[DFT (PBE)] Mg3In3Si2 (space group Pm): mean distance from Si to its 9 nearest neighbours = 2.909 Å